Computed values

With PBEsol ΔSCF on r2SCAN+rVV10 geometries, we obtain for a C atom (bonded to 2 H and 2 C) of intact adsorbed EtCOOH on O(2×2)/Ru(0001) surface with hcp-site O at 1/4 ML coverage (adsorbate coverage of 0.99 per nm²) (remark: not checked against measurements; the hole is probably overscreened in this small cell) a core-level C 1s binding-energy shift (relative to C bonded to 2 H and 2 C in gaseous EtCOOH, after adding the adsorbate-free surface's work function) of -0.59 eV.
With r2SCAN ΔSCF on r2SCAN+rVV10 geometries, we obtain for a C atom (bonded to 2 H, C and Ru, and to Mo of the surface) of intact adsorbed RuCpEt(CO)2 on adsorbate-free Mo(110) (adsorbate coverage of 0.89 per nm²) (remark: not checked against measurements) a core-level C 1s binding-energy shift (relative to C bonded to 2 H, C and Ru in gaseous RuCpEt(CO)2, after adding the adsorbate-free surface's work function) of -0.79 eV, an initial-state part of the C 1s shift (relative to C bonded to 2 H, C and Ru in gaseous RuCpEt(CO)2, after adding the adsorbate-free surface's work function) of 1.64 eV and a final-state (screening) part of the C 1s shift (relative to C bonded to 2 H, C and Ru in gaseous RuCpEt(CO)2, after adding the adsorbate-free surface's work function) of -2.43 eV.
With PBEsol ΔSCF on r2SCAN+rVV10 geometries, we obtain for a C atom (in a molecule with no bond to the surface; bonded to H and 2 C; one of 5 alike) of intact adsorbed PhSH on α-cristobalite SiO2(101) with 4.9 Q³ silanols/nm² (adsorbate coverage of 0.61 per nm²) (remark: not checked against measurements) a core-level C 1s binding-energy shift (relative to C bonded to H and 2 C in gaseous PhSH, 1.39 and 1.40 Å from its heavy neighbours) of -0.15 eV.
With HSE06 ΔSCF on r2SCAN+rVV10 geometries, we obtain for a C atom (in C6H18HfN3; bonded to 3 H and N; one of 6 alike) of the adsorbed product of the step O-H* + Hf(NMe2)4 → O-Hf(NMe2)3* + HNMe2 on (001)-oriented monoclinic HfO2 after surface hydroxylation (7.6 × 10¹⁴ OH/cm² in bridging sites) (adsorbate coverage of 0.95 per nm²) (remark: not checked against measurements; the product may have lower forms) a ΔE_B(C 1s) vs. C bonded to 3 H and 1 N in Hf(NMe2)4(g) of -0.52 eV.
Calculations on a C atom (in C6H18HfN3; bonded to 3 H and N; one of 6 alike) of the adsorbed product of the step N-H* + HfCp(NMe2)3 → N-Hf(NMe2)3* + CpH on β-Si3N4(0001) with 6.0 NH2 and 6.0 NH per nm² (coverage 0.67 per nm²) with HSE06 ΔSCF on r2SCAN+rVV10 geometries (remark: not checked against measurements; the product may have lower forms) yield a C 1s binding energy shift vs. C bound to 3 H and N in HfCp(NMe2)3 vapor of -1.54 eV.
With PBEsol ΔSCF on r2SCAN+rVV10 geometries, we obtain for a C atom (bonded to 3 H and Ga; one of 2 alike) of intact adsorbed GaMe3 on amorphous Al2O3 with 7.2 F per nm² (coverage 0.90 per nm²) (remark: not checked against measurements; one small patch, and a learned potential made the glass; the surface is metastable, as it has a lower form; at best metastable, as a reacted form is lower; a bond of the surface opens) a C 1s core-level shift (CLS) referenced to C with 3 H and one Ga as bonded neighbors in the free TMGa molecule of 0.31 eV.
Calculations on a C atom (in C6H10; bonded to 2 H and 2 C; one of 2 alike) of reacted 3-hexyne (turned into C6H10Cl (with Cl from the slab, on Si)) on Si(100)-(2×1), with one Cl on each dimer atom (coverage 0.85 per nm²) with r2SCAN ΔSCF on r2SCAN+rVV10 geometries (remark: not checked against measurements; other products may be lower) yield a core-level C 1s binding-energy shift (relative to C bonded to 2 H and 2 C in gaseous hexyne) of -1.23 eV, an initial-state part of the C 1s shift (relative to C bonded to 2 H and 2 C in gaseous hexyne) of 0.63 eV and a final-state (screening) part of the C 1s shift (relative to C bonded to 2 H and 2 C in gaseous hexyne) of -1.86 eV.